Calculated properties

| crystal | symmetry | method | net moment [μB per atom] |
|---|---|---|---|
| HfTi3TaN4 | Cm | DFT (r2SCAN) | 0.00 |
| LiGd4Pd2Sb | I4/mcm | DFT (r2SCAN) | 0.00 |